Computed values

DFT-r2SCAN predicts that SmLu3Al2O9 [P2_1/c] has a compression modulus of 151 GPa.

DFT-r2SCAN predicts that Na2InAlSn4 [P2_1] has a compression modulus of 39 GPa.